Calculated properties

According to a mean-field microkinetic model on r2SCAN+rVV10//rev-vdW-DF2 (worse than guessing on published processes), thermal ALD of tungsten on W(110) from W(N(CH3)2)2((CH3)3CN)2, then O3, then H2 (doses: 10 Pa for 2 s then 100 Pa for 10 s then 100 Pa for 10 s, with 5 s purges) (remark: this model missed its lab check; the model has no sink for the precursor's carbon, so any that stays limits growth; saturation is unsure, as dense layers rebuild the surface; no growth of W, with solid WO2 favoured; that may be false, as this functional puts deposition too far uphill) has a net areal density of W atoms added per cycle at 400 °C of 0.0096 atoms/nm².